First-principles data

Crystal	Symmetry	Case	Functional	Remark	Result
rhombohedral AuTaBr₆	R3̄, #148	P = 2 GPa	DFT-PBEsol	doubtful	hole effective mass (harmonic mean over directions) 0.478 m_0
cubic Mn₃Se₄	Fd3̄m, #227	-	MS2	-	calculated energy gap 0.00 eV
BaAg2O2	I41/amd	-	DFT-PBEsol	-	hole effective mass (harmonic mean over directions) 0.563 m_0
ZnCd4S4Se	P1	-	PET-OMat-S (machine-learned potential)	-	heat of formation -0.67 eV atom⁻¹
hexagonal FeCo₃Ni₃	P6₃/m, #176	-	MACE-MPA-0 (machine-learned potential)	-	cell volume per atom 11.1 Å³ per atom
V2GaB	P63/mmc	on the lattice of V2GaC	hybrid DFT (HSE06)	-	density of electronic states g(E) within roughly 0.2 eV on either side of the Fermi level 0.233 states/eV per atom; VRH shear modulus G 132.6 GPa; E_VRH 331.2 GPa; elastic modulus C11 370.7 GPa; elastic modulus C12 143.5 GPa; elastic modulus C13 147.0 GPa
cubic NaNbO₃	-	-	DFT-PBEsol	doubtful	hole effective mass (harmonic mean over directions) 1.600 m_0
tetragonal ordered In₀.₂Ga₀.₈P₀.₂Sb₀.₈	I4̄, #82	-	GW (G0W0@HSE06)	-	calculated energy gap 1.11 eV
monoclinic TaNO₂F₆	C2/m, #12	P = 1 GPa	DD-PBE0	-	calculated energy gap 9.37 eV
monoclinic C₆H₇NO₃	P2₁/m, #11	-	r²SCAN+D3(BJ)	-	unit-cell parameter a 5.789 Å; cell parameter along the c axis 8.729 Å; theoretical density 1.523 g/cm3; average nearest-neighbor distance 1.172 Å; β angle of the conventional unit cell 92.32 deg; shortest O–neighbor distance in the first coordination shell 1.215 Å
rhombohedral BeHg₃S₄	R3m, #160	-	GW (G0W0@HSE06)	-	calculated direct gap Eg,dir 1.093 eV
tetragonal BaGe₂	I4/mmm, #139	-	DFT-PBEsol	-	density of electronic states g(E) within roughly 0.2 eV on either side of the Fermi level 0.351 states/eV per atom; mean Fermi speed 9.068 10⁵ m/s; VRH shear modulus G 21.49 GPa; E_VRH 56.47 GPa; energy per atom referenced to the I41/amd structure 198.5 meV per atom; Poisson's ratio (Hill) 0.314
cubic Ti₆PtIn	Pm3̄, #200	-	hybrid DFT (HSE06)	-	calculated energy gap 0.00 eV
epsilon-TiO	-	+1.5% (0001) biaxial strain	hybrid DFT (HSE06)	-	calculated energy gap 0.00 eV
rhombohedral Fe₆C₃N₂	R3̄m, #166	P = 4 GPa	AM05	-	density of electronic states g(E) within roughly 0.4 eV on either side of the Fermi level 0.838 states/eV per atom
hexagonal Fe₅Si	P6̄2m, #189	+1% (0001) biaxial strain	PBEsol+DMFT	-	largest screened d-shell local moment in the paramagnetic phase 0.799 μ_B; largest instantaneous d-shell magnetic moment 1.929 μ_B; effective mass enhancement 2.054
tetragonal ordered In₂CS₀.₅Se₀.₅	I4̄, #82	-	DFT-PBEsol	-	minimum optical phonon frequency ω_min at the Γ point (imaginary modes negative) 65.50 cm-1
SrMgGa4	P-6m2	-	DFT (LDA)	-	cell volume per atom 20.0 Å³ per atom
PbNiC2O6	R-3m	-	DFT-PBEsol	-	cell volume per atom 11.3 Å³ per atom
RbBr3	R-3m	on the lattice of KBr3	r²SCAN0	-	calculated direct gap Eg,dir 4.586 eV
tetragonal WPt₅	P4/mmm, #123	-	DFT (r2SCAN)	-	cell volume per atom 15.4 Å³ per atom
orthorhombic ClF₅	Cmc2₁, #36	-	HSE06+D3	-	calculated energy gap 5.73 eV
hexagonal Sc₄InSnC₂	P6̄m2, #187	-	DFT-PBEsol	-	heat of formation -0.68 eV atom⁻¹
orthorhombic Al₄ZrGeS₁₀	Amm2, #38	-0.5% (100) biaxial strain	DFT-PBEsol	doubtful	electron band mass 0.75 m_0